Formula; Space group; System; Method; Remark; Result
orthorhombic HgZn3Se2Te2; Pmm2, orthorhombic; uniaxial strain ∥ [100]: +0.5%; WC; doubtful: the gap is so narrow that the bands may be inverted; hole effective mass (harmonic mean over directions) 0.088 m_0
tetragonal Ge5HfN8; I-4, tetragonal; -; rev-vdW-DF2; -; hole effective mass (harmonic mean over directions) 1.066 m_0
monoclinic Cd4SeTe3; Cm, monoclinic; -; mBJ; -; hole effective mass (harmonic mean over directions) 0.376 m_0
monoclinic GeHf3O8; P2/m, monoclinic; -; PBEsol+U; -; hole effective mass (harmonic mean over directions) 1.850 m_0
Hf3ZrSe8; C2/m; +2% biaxial strain in the (100) plane; PBE+D3(BJ); doubtful: the gap is so narrow that the bands may be inverted; hole effective mass (harmonic mean over directions) 0.403 m_0
PbYGaO4; I4mm; -; DFT (PBEsol); doubtful: it relaxed to a cell whose proportions differ from the given one's by over 8%; hole effective mass (harmonic mean over directions) 0.745 m_0
Ge2CO2; I-4m2; -; PBE+D3(BJ); doubtful; "hole effective mass (harmonic mean over directions) 0.653 m_0; G_Hill 43.92 GPa; polycrystalline Young's modulus (Hill) 107.5 GPa; c44 19.23 GPa; isotropic Poisson ratio (VRH) 0.224"
trigonal Tl4Ga4S3Se5; P3m1, trigonal; -1% (0001) biaxial strain; PBE+D3(BJ); doubtful: the gap is so narrow that the bands may be inverted; hole effective mass (harmonic mean over directions) 0.404 m_0